HSE06 hybrid DFT run on Sr2La2O5 (Cmce), (001) surface, 13.6 Å film finished: average nearest-neighbour interatomic distance = 2.347 angstrom, slab thickness between the outermost nuclei = 12.39 angstrom, minimum interatomic distance = 2.284 angstrom
r2SCAN meta-GGA run on AuSn (P4/mmm), (110)-oriented surface, 4.9-Å-thick slab finished: average nearest-neighbour interatomic distance = 2.907 angstrom, slab thickness between the outermost nuclei = 2.826 angstrom, minimum interatomic distance = 2.907 angstrom
r2SCAN meta-GGA run on ScRu4Sn6 (I-42m), (001)-oriented surface, 14.6-Å-thick slab finished: average nearest-neighbour interatomic distance = 2.656 angstrom, slab thickness between the outermost nuclei = 13.84 angstrom, minimum interatomic distance = 2.562 angstrom
r2SCAN meta-GGA run on Pb5SSe2Te2 (Imm2), (010)-oriented surface, 9.3-Å-thick slab finished: average nearest-neighbour interatomic distance = 2.966 angstrom, slab thickness between the outermost nuclei = 6.505 angstrom, minimum interatomic distance = 2.832 angstrom
r2SCAN meta-GGA run on AgCl (R3m), (11-20) surface, 8.4 Å film finished: average nearest-neighbour interatomic distance = 2.504 angstrom, slab thickness between the outermost nuclei = 6.501 angstrom, minimum interatomic distance = 2.413 angstrom
r2SCAN meta-GGA run on YbAu2Si2 (I4/mmm), (100) surface, 10.6 Å film finished: average nearest-neighbour interatomic distance = 2.557 angstrom, slab thickness between the outermost nuclei = 8.881 angstrom, minimum interatomic distance = 2.266 angstrom
r2SCAN meta-GGA run on LaRhGeO (P4/nmm), (100)-oriented surface, 10.3-Å-thick slab finished: average nearest-neighbour interatomic distance = 2.355 angstrom, slab thickness between the outermost nuclei = 8.378 angstrom, minimum interatomic distance = 2.288 angstrom
r2SCAN meta-GGA run on Ca3PdZn8 (C2/m), (100)-oriented surface, 4.4-Å-thick slab finished: average nearest-neighbour interatomic distance = 2.682 angstrom, slab thickness between the outermost nuclei = 2.988 angstrom, minimum interatomic distance = 2.517 angstrom